DFT results

According to HSE06 ΔSCF on r2SCAN+rVV10 geometries, a surface O atom (bonded to Si, and to Sn of the adsorbate; 0.4 Å below the adsorbate-free surface's top heavy atom) beside reacted Sn(NMe2)4 (turned into C8H25N4Sn (with H from the slab, on O)) on a-SiO₂ (4.1 OH/nm²) (surface coverage 0.69 nm⁻²) (remark: its lab check passed, but had no case like this; one small patch, and a learned potential made the glass; the surface is metastable, as it has a lower form; other products may be lower) has a core-level O 1s binding energy (from the vacuum level of the adsorbate-free surface, calibrated to one measured line) of 536.37 eV and a core-level O 1s binding-energy shift (relative to the substrate's own line) of -1.80 eV.
According to r2SCAN ΔSCF on r2SCAN+rVV10 geometries, a surface O atom (bonded to H and 2 Zn; donating an H bond to O; 0.1 Å above the adsorbate-free surface's top heavy atom) beside intact adsorbed MeOH on hydroxylated (0001) slab of wurtzite ZnO (bridging OH: 5.6 nm⁻²) (surface coverage 0.92 nm⁻²) (remark: the slab has an unscreened polarization field; the slab's own field lowers the top's lines by roughly 0.2 eV against the substrate's; a bond of the surface opens) has a core-level O 1s binding energy (from the vacuum level of the adsorbate-free surface, calibrated to one measured line) of 533.94 eV, a core-level O 1s binding-energy shift (relative to the substrate's own line) of 0.67 eV and an initial-state part of the O 1s shift (relative to the substrate's own line) of -0.26 eV.
According to r2SCAN ΔSCF on r2SCAN+rVV10 geometries, a surface O atom (bonded to Hf, and to Hf of the adsorbate; 0.3 Å above the adsorbate-free surface's top heavy atom) beside the adsorbed product of the step O-H* + O-Hf(NEt2)3* → (O)2Hf(NEt2)2* + HNEt2 (earlier: Hf(NEt2)4 binds at O-H and loses NEt2 as HNEt2) on hydroxylated monoclinic HfO2(-111), with 2.3 terminal OH and 2.3 bridging OH per nm² (coverage 0.76 per nm²) (remark: its lab check passed, but had no case like this; the product may have lower forms) has a core-level O 1s binding energy (from the vacuum level of the adsorbate-free surface, calibrated to one measured line) of 534.04 eV, a core-level O 1s binding-energy shift (relative to the substrate's own line) of -1.16 eV, an initial-state part of the O 1s shift (relative to the substrate's own line) of -1.19 eV and a final-state (screening) part of the O 1s shift (relative to the substrate's own line) of 0.03 eV.
According to HSE06 ΔSCF on r2SCAN+rVV10 geometries, an O atom (in C5HF6O2; bonded to C, and to Zr of the surface; one of 2 alike) of reacted hexafluoroacetylacetone (enol) (split into C5HF6O2 (on Zr) and H (on O)) on hydroxylated monoclinic ZrO₂ (1̄11) facet with 4.5 μ-OH groups per nm² (surface coverage 0.75 nm⁻²) (remark: its lab check passed, but had no case like this; other products may be lower; less sure, as electrons probably drifted into a level that the hole pulls down) has a core-level O 1s binding energy (from the vacuum level of the adsorbate-free surface, calibrated to one measured line) of 536.97 eV and a core-level O 1s binding-energy shift (relative to the substrate's own line) of 2.34 eV.
At the PBEsol ΔSCF on r2SCAN geometries level, an O atom (bonded to 4 Hf at 2.12 to 2.33 Å; 2.5 Å from the defect's centre; 4.3 Å into the monoclinic HfO2(010) from the electrode's outer plane) at an O vacancy (2.0 Å into the monoclinic HfO2(010) from the electrode's outer plane) in a stack of monoclinic HfO₂(010) sandwiched between TiN(001) electrodes with an excess of 3.7 O atoms/nm² (remark: atoms' shifts narrowly missed their lab check; one small model of the interface; a lower structure may be missing; the oxide's binding energies are probably too high) shows a core-level O 1s binding energy (from the Fermi level, calibrated to one measured line) of 531.10 eV.
At the RPBE ΔSCF on r2SCAN+rVV10 geometries level, an O atom (in Cl3MoO; bonded to Mo) of reacted MoOCl4 (split into Cl3MoO (on Mo and O) and Cl (on Mo)) on Mo(110), with half a layer of O in threefold hollows (2×1) (coverage 0.89 per nm²) (remark: its lab check passed, but had no case like this; other products may be lower) shows a core-level O 1s binding energy (from the Fermi level, calibrated to one measured line) of 530.50 eV.
According to PBEsol ΔSCF on r2SCAN+rVV10 geometries, an O atom (in OS; bonded to S) of reacted SOCl2 (split into OS (on Rh) and 2 × Cl (on Rh)) on bare Rh(111) (coverage 1.01 per nm²) (remark: other products may be lower) has a core-level O 1s binding energy (from the Fermi level, calibrated to one measured line) of 530.03 eV.
According to PBEsol ΔSCF on r2SCAN+rVV10 geometries, a surface O atom (bonded to 3 Al; 2.8 Å below the surface's top heavy atom; one of 14 alike) of chlorinated α-Al2O3(0001), with 5.1 terminal Cl and 5.1 bridging OH per nm² (remark: its lab check passed, but had no case like this) has a core-level O 1s binding energy (from the vacuum level, calibrated to one measured line) of 537.70 eV and a core-level O 1s binding-energy shift (relative to the substrate's own line) of -0.34 eV.
At the r2SCAN ΔSCF on r2SCAN+rVV10 geometries level, a surface O atom (bonded to H and Zn, and to Si of the adsorbate; donating an H bond to Cl; 0.4 Å above the adsorbate-free surface's top heavy atom) beside reacted SiMe3Cl (split into C3H9Si (on O) and Cl (on In)) on amorphous InGaZnO4 with 6.9 OH per nm² (coverage 0.86 per nm²) (remark: its lab check passed, but had no case like this; one small patch, and a learned potential made the glass; the surface is metastable, as it has a lower form; other products may be lower) shows a core-level O 1s binding energy (from the vacuum level of the adsorbate-free surface, calibrated to one measured line) of 537.58 eV, a core-level O 1s binding-energy shift (relative to the substrate's own line) of 3.03 eV, an initial-state part of the O 1s shift (relative to the substrate's own line) of 1.50 eV and a final-state (screening) part of the O 1s shift (relative to the substrate's own line) of 1.53 eV.
At the HSE06 ΔSCF on r2SCAN+rVV10 geometries level, an O atom (in C3H6O2; bonded to H and C) of reacted EtCOOH (inserted into a surface Si-Si bond) on Si(100)-(2×1), with one H on each dimer atom (coverage 0.85 per nm²) (remark: other products may be lower) shows a core-level O 1s binding energy (from the vacuum level of the adsorbate-free surface, calibrated to one measured line) of 537.50 eV.
At the r2SCAN ΔSCF on r2SCAN+rVV10 geometries level, a surface O atom (bonded to H and Ge, and to Mo of the adsorbate; level with the adsorbate-free surface's top heavy atom) beside the adsorbed product of the step O-H* + MoO2Cl2 → O-MoO2Cl* + HCl on Ge(100)-(2×1) with every dimer capped by one OH and one H, the OH groups aligned on one side of the row (surface coverage 0.78 nm⁻²) (remark: its lab check passed, but had no case like this; the product may have lower forms) shows a core-level O 1s binding energy (from the vacuum level of the adsorbate-free surface, calibrated to one measured line) of 536.38 eV.
At the r2SCAN ΔSCF on r2SCAN+rVV10 geometries level, an O atom (in Cl3MoO; bonded to Mo) of the adsorbed product of the step MoOCl4 → MoOCl3* + Cl* on bare Al(111) (coverage 0.91 per nm²) (remark: its lab check passed, but had no case like this; the product may have lower forms) shows a core-level O 1s binding energy (from the Fermi level, calibrated to one measured line) of 529.98 eV.
At the r2SCAN ΔSCF on r2SCAN+rVV10 geometries level, an O atom (in Cl2MoO2; bonded to Mo, and to Al and 2 Ru of the surface) of reacted MoO2Cl2 (split into Cl2MoO (on Al and Ru) and O (on Al and Ru)) on RuAl(110) (clean surface) (surface coverage 1.00 nm⁻²) (remark: its lab check passed, but had no case like this; other products may be lower) shows a core-level O 1s binding energy (from the Fermi level, calibrated to one measured line) of 530.07 eV.
According to RPBE ΔSCF on r2SCAN+rVV10 geometries, an O atom (in C3H9GeO3; bonded to C and Ge, and to Cu of the surface; one of 2 alike) of reacted Ge(OMe)4 (split into C3H9GeO3 (on Cu) and CH3O (on Cu)) on bare Cu(111) (coverage 1.14 per nm²) (remark: its lab check passed, but had no case like this; other products may be lower) has a core-level O 1s binding energy (from the Fermi level, calibrated to one measured line) of 531.37 eV.
At the HSE06 ΔSCF on r2SCAN+rVV10 geometries level, an O atom (bonded to C and Pt; one of 4 alike) of gaseous bis(acetylacetonato)platinum (Pt(acac)2) (isolated molecule) (remark: its lab check passed, but lacked some of these elements) shows a core-level O 1s binding energy (from the vacuum level, calibrated to one measured line) of 537.37 eV and a core-level O 1s binding-energy shift (relative to O bonded to 2 H in gaseous H2O) of -2.53 eV.
According to RPBE ΔSCF on r2SCAN+rVV10 geometries, an O atom (in CO; bonded to C) of reacted CoCp(CO)2 (split into C6H5CoO (on Ir) and CO (on Ir)) on Ir(111) surface with a 1/4 ML (2×2) oxygen overlayer in fcc hollow sites (surface coverage 0.98 nm⁻²) (remark: its lab check passed, but had no case like this; other products may be lower) has a core-level O 1s binding energy (from the Fermi level, calibrated to one measured line) of 532.20 eV.
At the PBEsol ΔSCF on HSE06 geometries level, the mean line of the regular O atoms inside the amorphous SiO2 on the channel's upper face in a stack of HfO2/SiO2 on Si(001) (model 2) (remark: one small model of the interface) shows a core-level O 1s binding energy (from the valence band maximum of Si, calibrated to one measured line) of 532.67 eV.
According to r2SCAN ΔSCF on r2SCAN+rVV10 geometries, an O atom (in C5H3F6O2; bonded to H and C; donating an H bond to O) of reacted hexafluoroacetylacetone (enol) (turned into C5H3F6O2 (with H from the slab, on Si)) on dimerized (100) surface of Si₀.₅Ge₀.₅ with (2×1) periodicity and one hydrogen atom adsorbed on each dimer atom (surface coverage 0.82 nm⁻²) (remark: its lab check passed, but had no case like this; one random arrangement of the alloy; other products may be lower) has a core-level O 1s binding energy (from the vacuum level of the adsorbate-free surface, calibrated to one measured line) of 538.15 eV.
According to PBEsol ΔSCF on r2SCAN+rVV10 geometries, a surface O atom (bonded to 3 Ti, and to Al of the adsorbate; level with the adsorbate-free surface's top heavy atom) beside intact adsorbed AlMe3 on (111) surface of TiN with a full oxygen overlayer where the next nitrogen layer would lie and hydrogen on every third oxygen atom (surface coverage 1.08 nm⁻²) (remark: its lab check passed, but had no case like this; an idealized termination) has a core-level O 1s binding energy (from the Fermi level, calibrated to one measured line) of 530.91 eV.
At the r2SCAN ΔSCF on r2SCAN+rVV10 geometries level, an O atom (bonded to Si and Ti of the surface) of reacted N2O (split into N2 (on Ti) and O (on Si and Ti)) on bare C54-TiSi2(001) (coverage 0.64 per nm²) (remark: its lab check passed, but had no case like this; the thin slab distorts; the surface is metastable, as it has a lower form; other products may be lower) shows a core-level O 1s binding energy (from the Fermi level, calibrated to one measured line) of 529.87 eV.
At the PBEsol ΔSCF on HSE06 geometries level, the mean line of the regular O atoms inside the amorphous SiO2 in a stack of model structure 2 for the SiO₂-on-Si(110) system (remark: one small model of the interface) shows a core-level O 1s binding energy (from the valence band maximum of Si, calibrated to one measured line) of 532.66 eV.
According to PBEsol ΔSCF on r2SCAN+rVV10 geometries, an O atom (in CO; bonded to C) of reacted Ni(CO)4 (split into C3NiO3 (on Ni and Si) and CO (on Ni)) on bare, unpassivated NiSi(010) (space group No. 62, Pnma setting, b shortest) (surface coverage 0.89 nm⁻²) (remark: its lab check passed, but had no case like this; the thin slab distorts; the surface is metastable, as it has a lower form; other products may be lower) has a core-level O 1s binding energy (from the Fermi level, calibrated to one measured line) of 532.80 eV.
According to r2SCAN ΔSCF on r2SCAN+rVV10 geometries, an O atom (bonded to C; accepting an H bond from N, accepting an H bond from O) of intact adsorbed hexafluoroacetylacetone (enol) on β-Si3N4(0001) with 6.0 NH2 and 6.0 NH per nm² (coverage 0.67 per nm²) (remark: its lab check passed, but had no case like this; at best metastable, as a reacted form is lower) has a core-level O 1s binding energy (from the vacuum level of the adsorbate-free surface, calibrated to one measured line) of 534.52 eV.
At the RPBE ΔSCF on r2SCAN+rVV10 geometries level, an O atom (bonded to H and C; donating an H bond to O) of gaseous 2,2,6,6-tetramethyl-3,5-heptanedione (enol) (Hthd) (isolated molecule) shows a core-level O 1s binding energy (from the vacuum level, calibrated to one measured line) of 538.17 eV and a core-level O 1s binding-energy shift (relative to O bonded to 2 H in gaseous H2O) of -1.73 eV.
According to r2SCAN ΔSCF, an O atom (bonded to 2 Ti at 1.92 to 2.09 Å and 1 Zr at 2.03 Å; 2.5 Å from the defect's centre; 1.8 Å into the amorphous ZrO2 from the electrode's outer plane) at interstitial O (1.7 Å into the amorphous ZrO2 from the electrode's outer plane) in a stack of a-ZrO₂ between two TiN(001) contacts (5.2 extra O/nm²) (remark: atoms' shifts narrowly missed their lab check; one small model of the interface; includes a wider rearrangement of the stack; atoms move off their sites; the oxide's binding energies are probably too high) has a core-level O 1s binding energy (from the Fermi level, calibrated to one measured line) of 529.56 eV.
According to PBEsol ΔSCF on r2SCAN+rVV10 geometries, an O atom (in CO; bonded to C) of reacted W(CO)6 (split into C5O5W (on Ru) and CO (on Ru)) on bare Ru(0001) slab (surface coverage 0.99 nm⁻²) (remark: its lab check passed, but had no case like this; other products may be lower) has a core-level O 1s binding energy (from the Fermi level, calibrated to one measured line) of 530.42 eV.
According to PBEsol ΔSCF on r2SCAN+rVV10 geometries, an O atom (bonded to N) of gaseous tricarbonyl(nitrosyl)cobalt (Co(CO)3(NO)) (isolated gas-phase molecule) has a core-level O 1s binding energy (from the vacuum level, calibrated to one measured line) of 540.39 eV and a core-level O 1s binding-energy shift (relative to O bonded to 2 H in gaseous H2O) of 0.49 eV.
According to r2SCAN ΔSCF, an O atom (bonded to 4 Hf at 2.12 to 2.39 Å; 3.5 Å from the defect's centre; 4.1 Å into the monoclinic HfO2(010) from the electrode's outer plane) at N on O's site (1.7 Å into the monoclinic HfO2(010) from the electrode's outer plane) in a stack of monoclinic HfO2(010) between W(110) electrodes with 5.6 more O per nm² (remark: atoms' shifts narrowly missed their lab check; one small model of the interface; the oxide's binding energies are probably too high) has a core-level O 1s binding energy (from the Fermi level, calibrated to one measured line) of 531.42 eV.
According to r2SCAN ΔSCF, an O atom (bonded to 2 Zr at 2.05 to 2.10 Å and 1 Hf at 2.10 Å; 2.9 Å from the defect's centre; 3.6 Å into the orthorhombic Hf0.5Zr0.5O2 from the electrode's outer plane that the polarization points away from) at an O vacancy (1.3 Å outside the electrode's outer plane that the polarization points away from) in a stack of orthorhombic Hf₀.₅Zr₀.₅O₂ sandwiched between two TiN(111) electrodes with 5.6 extra O/nm² (remark: atoms' shifts narrowly missed their lab check; one small model of the interface; the oxide has a head-to-head domain wall; the oxide's binding energies are probably too high) has a core-level O 1s binding energy (from the Fermi level, calibrated to one measured line) of 531.29 eV.
According to PBEsol ΔSCF on r2SCAN+rVV10 geometries, an O atom (bonded to H and C) of gaseous 1-dimethylamino-2-methyl-2-propanol (Hdmamp) (isolated gas-phase molecule) has a core-level O 1s binding energy (from the vacuum level, calibrated to one measured line) of 537.76 eV and a core-level O 1s binding-energy shift (relative to O bonded to 2 H in gaseous H2O) of -2.14 eV.
According to r2SCAN ΔSCF on r2SCAN+rVV10 geometries, an O atom (in C2H3O2; bonded to C, and to Ga of the surface; one of 2 alike) of reacted acetic acid (split into C2H3O2 (on Ga) and H (on O)) on pristine β-Ga₂O₃(010) (surface coverage 0.73 nm⁻²) (remark: its lab check passed, but had no case like this; the surface is metastable, as it has a lower form; other products may be lower) has a core-level O 1s binding energy (from the vacuum level of the adsorbate-free surface, calibrated to one measured line) of 538.56 eV, a core-level O 1s binding-energy shift (relative to the substrate's own line) of 2.22 eV, an initial-state part of the O 1s shift (relative to the substrate's own line) of 1.25 eV and a final-state (screening) part of the O 1s shift (relative to the substrate's own line) of 0.97 eV.
According to PBEsol ΔSCF on r2SCAN+rVV10 geometries, an O atom (bonded to C; O-C 1.15 Å) of intact adsorbed W(CO)6 on MgO(100) (clean surface) (surface coverage 0.71 nm⁻²) (remark: its lab check passed, but had no case like this) has a core-level O 1s binding energy (from the vacuum level of the adsorbate-free surface, calibrated to one measured line) of 537.23 eV and a core-level O 1s binding-energy shift (relative to the substrate's own line) of 3.19 eV.